Calculated properties

crystal & symmetry & functional & result \\
\hline
BiSc4Te3 & Cmmm, No. 65 & r2SCAN+rVV10 & imaginary part of the interband dielectric function at 0.5 eV 11; imaginary part of the interband dielectric function at 0.75 eV 5.1; imaginary part of the interband dielectric function at 1 eV 4.1; imaginary part of the interband dielectric function at 1.25 eV 5.0; imaginary part of the interband dielectric function at 1.5 eV 5.6; imaginary part of the interband dielectric function at 2 eV 6.4 \\
NiRhY2 & P4/mmm, No. 123 & DFT-r2SCAN & imaginary part of the interband dielectric function at 3 eV 10; imaginary part of the interband dielectric function at 5 eV 9.3 \\
C15 CaPd2 & Fd-3m, No. 227 & DFT-r2SCAN & imaginary part of the interband dielectric function at 0.5 eV 30; imaginary part of the interband dielectric function at 0.75 eV 40; imaginary part of the interband dielectric function at 1 eV 37; imaginary part of the interband dielectric function at 1.25 eV 36; imaginary part of the interband dielectric function at 1.5 eV 34; imaginary part of the interband dielectric function at 2 eV 14 \\
Co2Ge2Pd & P4/mbm, No. 127 & DFT-r2SCAN & imaginary part of the interband dielectric function at 0.5 eV 48; imaginary part of the interband dielectric function at 0.75 eV 33; imaginary part of the interband dielectric function at 1 eV 27; imaginary part of the interband dielectric function at 1.25 eV 20; imaginary part of the interband dielectric function at 1.5 eV 18; imaginary part of the interband dielectric function at 2 eV 16 \\
Au2Hg3Sc3 & P-62m, No. 189 & DFT-r2SCAN & imaginary part of the interband dielectric function at 0.5 eV 48; imaginary part of the interband dielectric function at 0.75 eV 35; imaginary part of the interband dielectric function at 1 eV 34; imaginary part of the interband dielectric function at 1.25 eV 25; imaginary part of the interband dielectric function at 1.5 eV 21; imaginary part of the interband dielectric function at 2 eV 15 \\
Al2MgSc3 & P4/mmm, No. 123 & DFT-r2SCAN & imaginary part of the interband dielectric function at 3 eV 10; imaginary part of the interband dielectric function at 5 eV 6.7 \\
Ag6Pt7 & R-3m, No. 166 & DFT-r2SCAN & imaginary part of the interband dielectric function at 0.5 eV 103; imaginary part of the interband dielectric function at 0.75 eV 62; imaginary part of the interband dielectric function at 1 eV 44; imaginary part of the interband dielectric function at 1.25 eV 39; imaginary part of the interband dielectric function at 1.5 eV 26; imaginary part of the interband dielectric function at 2 eV 19 \\
Ag3S3Te & P21/m, No. 11 & DFT-r2SCAN & imaginary part of the interband dielectric function at 0.5 eV 5.1; imaginary part of the interband dielectric function at 0.75 eV 5.7; imaginary part of the interband dielectric function at 1 eV 7.1; imaginary part of the interband dielectric function at 1.25 eV 6.4; imaginary part of the interband dielectric function at 1.5 eV 6.8; imaginary part of the interband dielectric function at 2 eV 8.2 \\
Hg4NaRb & P6/mmm, No. 191 & DFT-r2SCAN & imaginary part of the interband dielectric function at 3 eV 11; imaginary part of the interband dielectric function at 5 eV 2.9 \\
Ru9Sb8Zn7 & Fm-3m, No. 225 & DFT-r2SCAN & imaginary part of the interband dielectric function at 0.5 eV 49; imaginary part of the interband dielectric function at 0.75 eV 26; imaginary part of the interband dielectric function at 1 eV 24; imaginary part of the interband dielectric function at 1.25 eV 21; imaginary part of the interband dielectric function at 1.5 eV 14; imaginary part of the interband dielectric function at 2 eV 12 \\
SrPdPtSi2 & I-4m2 & DFT-r2SCAN & imaginary part of the interband dielectric function at 0.5 eV 54; imaginary part of the interband dielectric function at 0.75 eV 48; imaginary part of the interband dielectric function at 1 eV 27; imaginary part of the interband dielectric function at 1.25 eV 17; imaginary part of the interband dielectric function at 1.5 eV 11; imaginary part of the interband dielectric function at 2 eV 8.8 \\
Mg3Pd12Y & P4/mmm, No. 123 & DFT-r2SCAN & imaginary part of the interband dielectric function at 3 eV 12; imaginary part of the interband dielectric function at 5 eV 5.9 \\